Simulation summary

Task: estimate the PBEsol on HSE06 geometries result for interstitial O (charge +1; spin moment 1 μB; 0.1 Å into the amorphous Al2O3 from the interface; nearest its centre are O at 0.0 Å, O at 1.3 Å and Al at 1.8 Å) in a stack of a-Al2O3 on a-SiO2 (remark: atoms' shifts narrowly missed their lab check; one small model of the interface; a lower structure may be missing).
Answer: defect-induced O 1s XPS binding energy shift in the initial-state approximation for the one atom of the lower-valued of 2 types located 2.8 Å from the center of the defect 0.26 eV, average initial-state O 1s BE shift due to the defect for the 2 atoms in the higher-valued of 2 groups 2.8 Å from its center 0.60 eV, defect-induced initial-state O 1s core-level shift for one atom 2.9 Å from the defect center 0.54 eV, defect-induced initial-state O 1s core-level shift for one atom 3.0 Å from the defect center 0.56 eV, defect-induced initial-state Al 2p core-level shift for one atom 3.0 Å from the defect center 0.69 eV and mean initial-state Si 2p core-level shift (CLS) in binding energy due to the defect for 2 atoms at 3.3 Å from its centre 0.58 eV